DFT results

In3B4P4As3 (R3m, No. 160) | HSE12s | electronic DOS in a window of about ±0.4 eV centered on the Fermi energy: 0.206 states/eV per atom
Ti2Zr2CN (Cmmm, No. 65) | LAK | electronic DOS in a window of about ±0.4 eV centered on the Fermi energy: 0.506 states/eV per atom
Ca2Co4B4ON (Cmmm) | PBEsol | electronic DOS in a window of about ±0.4 eV centered on the Fermi energy: 0.528 states/eV per atom
In5P2AsNSb (Cm) | mTASK | electronic DOS in a window of about ±0.4 eV centered on the Fermi energy: 0.037 states/eV per atom